{"compound": "ZrCuGe", "space_group": "Pnma", "system": "(013) surface", "method": "r2SCAN", "surface energy γ [J m-2]": 1.79}